Compound; Theory; Remark; log₁₀ of the desorption rate coefficient in s⁻¹ at 200 °C; log₁₀ of the desorption rate coefficient in s⁻¹ at 300 °C; log₁₀ of the desorption rate coefficient in s⁻¹ at 400 °C
CF2O adsorbed on Mo(110); detailed balance with unit sticking on optB88-vdW//rev-vdW-DF2; "the same calculation in rev-vdW-DF2 missed its lab check on binding energies; some starts fell apart, so it may be short-lived"; 1.2; 3.8; 5.7